DFT results

## KNaNiF<sub>4</sub> in I4mm, uniaxial strain ε = +2% along [110]
rev-vdW-DF2+U results
largest on-site spin moment: 1.844 μ_B

## Rb<sub>2</sub>Ni<sub>3</sub>GeF<sub>12</sub> in R-3m
r²SCAN results
magnetic moment per atom: 0.1 Bohr magnetons per atom

## ordered Ge<sub>0.375</sub>Si<sub>0.625</sub> in Pmm2, +1% isotropic strain within the (001) plane
revPBE results
calculated direct band gap: 0.478 eV

## ordered In<sub>0.5</sub>Al<sub>0.5</sub>MnSn in P4mm, ferromagnetically ordered
r²SCAN results
average DOS within approximately ±0.4 eV of the Fermi level: 0.460 states/eV per atom
spin polarisation of the electronic states near the Fermi level: -31.56 %
largest on-site spin moment: 3.373 μ_B

## tetragonal PbVO<sub>3</sub>
GGA-PBEsol results
magnetic moment per atom: 0.2 Bohr magnetons per atom

## GeZr<sub>2</sub>O<sub>6</sub> in C222
GGA-PBE results
crystallographic density D<sub>x</sub>: 2.857 g/cm^3
mean NN distance: 1.849 Å
lattice constant a: 6.099 Å
b: 10.18 Å
cell parameter along the c axis: 6.575 Å
average of the 4 shortest interatomic distances from the Zr site: 1.962 Å

## ordered BaHf<sub>0.5</sub>Zr<sub>0.25</sub>Ti<sub>0.25</sub>O<sub>3</sub> in I4mm, uniaxial strain ε = -1.5% along [100]
r²SCAN results
calculated band-gap energy: 3.2 eV

## W4S5Te3 in Pm, at 4 GPa
PBE+D3(BJ) results
calculated band-gap energy: 0.3 eV

## TaNbCN in P3m1, -3.6% isotropic strain within the (10-10) plane
GGA-PBEsol results
cell parameter along the c axis: 5.647 Å
crystallographic density D<sub>x</sub>: 9.502 g/cm^3
mean NN distance: 2.009 Å
shortest N–neighbor distance in the first coordination shell: 2.017 Å
longest center-to-vertex distance in the N coordination polyhedron: 2.075 Å
ε<sub>⊥</sub> (normal to the (10-10) plane): 5.994 %

## Li2TaSbO6 in R3
mBJ results
harmonic average of the effective mass of holes over crystal directions: 2.442 m₀

## HfTa2O6 in P-3m1
MACE-MPA-0 (machine-learned potential) results
remark: doubtful: it relaxed to a cell whose proportions differ from the given one's by over 8%
E<sub>f</sub>: -2.9 eV per atom

## WReS<sub>4</sub> in P-6m2
DFT-LDA results
remark: doubtful: it includes the strain energy of another functional's geometry
E<sub>f</sub>: -0.9 eV per atom

## LuAlO3 in I4/mcm
SevenNet-0 (machine-learned potential) results
volume: 10 Å^3/atom

## ordered Ga<sub>0.75</sub>Al<sub>0.25</sub>P<sub>0.75</sub>Sb<sub>0.25</sub> in Pmm2
DFT-LDA results
B<sub>0</sub>: 79 GPa

## SrPbTi<sub>2</sub>O<sub>6</sub> in I4mm
WC results
harmonic average of the effective mass of holes over crystal directions: 0.943 m₀

## CoSe in P63/mmc, -2.4% uniaxial strain along [0001]
GGA-PBEsol results
lattice constant a: 3.576 Å
cell parameter along the c axis: 4.981 Å
crystallographic density D<sub>x</sub>: 8.304 g/cm^3
mean NN distance: 2.411 Å
shortest Co–neighbor distance in the first coordination shell: 2.411 Å
longest center-to-vertex distance in the Co coordination polyhedron: 2.490 Å
expt.: unstrained CoSe (P63/mmc): density = 7.65 g/cm³ (288 to 298 K); unstrained CoSe (hP4, P63/mmc): a = 3.62 Å

## Ti<sub>2</sub>SiO in Cmmm
GGA-PBEsol results
E<sub>f</sub>: -1.3 eV per atom

## LiBiZr<sub>2</sub>O<sub>6</sub> in P4/mmm
GGA-PBE results
remark: doubtful
harmonic average of the effective mass of holes over crystal directions: 1.690 m₀

## GeBi2S2Te2 in Imm2, on the lattice of GeIn2S2Te2
r²SCAN results
mean NN distance: 2.637 Å
average of the 6 shortest interatomic distances from the Bi site: 2.898 Å

## 2H-CuInO<sub>2</sub> in P6<sub>3</sub>/mmc
GGA-PBEsol results
remark: doubtful: the gap is so narrow that the bands may be crossed or inverted
calculated direct band gap: 0.489 eV

## BaPb<sub>2</sub>As<sub>2</sub>O<sub>8</sub> in P1
GLLB-SC results
harmonic average of the effective mass of holes over crystal directions: 1.839 m₀

## ordered NiGe<sub>0.5</sub>Si<sub>0.5</sub> in Pmc2<sub>1</sub>, +1.2% isotropic strain within the (001) plane
GGA-PBEsol results
remark: doubtful
total energy per atom referenced to zero strain: 2.678 meV per atom

## NbS<sub>2</sub>, 2D form
GGA-PBE results
mean NN distance: 2.483 Å
vertical distance between the top and bottom atoms: 3.123 Å
lattice constant a: 3.344 Å
average of the 6 shortest interatomic distances from the Nb site: 2.483 Å

## ordered Hf<sub>0.25</sub>Zr<sub>0.75</sub>O<sub>2</sub> in Pmm2, +1% isotropic strain within the (010) plane
GGA-PBE results
longest center-to-vertex distance in the O coordination polyhedron: 2.085 Å
ε<sub>⊥</sub> (normal to the (010) plane): -0.785 %

## Eu<sub>2</sub>Pd<sub>3</sub>P<sub>5</sub> in Ibam
PBE+U results
largest on-site spin moment: 6.700 μ_B

## RbAgBr<sub>2</sub> in P-3m1
SevenNet-l3i5 (machine-learned potential) results
E<sub>f</sub>: -1.1 eV per atom

## zinc blende Si<sub>0.5</sub>Ge<sub>0.5</sub> in F-43m, at p = 4 GPa
DFT-LDA results
volume: 20 Å^3/atom

## LiAuBr<sub>2</sub> in R-3m
r²SCAN results
harmonic average of the effective mass of holes over crystal directions: 0.777 m₀

## rock-salt HfN in Fm-3m
GGA-PBE results
B<sub>0</sub>: 272 GPa
expt.: bulk modulus = 306 GPa (rock salt, from single-crystal elastic constants)

## ordered InP<sub>0.5</sub>As<sub>0.5</sub> in P-4m2, +3% isotropic strain within the (001) plane
revPBE results
lowest zone-center optical phonon frequency (negative if imaginary): 61.03 cm⁻¹

## TiNbSi4 in Amm2
PET-OMAD-S (machine-learned potential) results
volume: 14 Å^3/atom

## ordered Ta<sub>1.5</sub>Nb<sub>0.5</sub>VN<sub>3</sub> in P321, +0.8% isotropic strain within the (0001) plane
GGA-PBE results
remark: doubtful
average DOS within approximately ±0.4 eV of the Fermi level: 0.222 states/eV per atom